Formula & Symmetry & Theory & Remark & Formation energy referenced to the Imma phases of CaTiO3 and CaZrO3 [meV/atom] \\
\hline
ordered CaZr0.5Ti0.5O3 & C2/m & DFT (PBE) & doubtful: the cell and its end members may not have kept one structure & 11.74 \\